First-principles data

MoPI in P-6m2, at 3 GPa
functional: PBE+D3(BJ)
unit-cell parameter a: 3.312 Å
unit-cell parameter c: 12.07 Å
calculated density: 7.356 g cm⁻³
average nearest-neighbor distance ⟨dNN⟩: 2.598 Å
minimum first-shell distance around Mo: 2.422 Å
d_max from Mo to its first coordination shell: 2.774 Å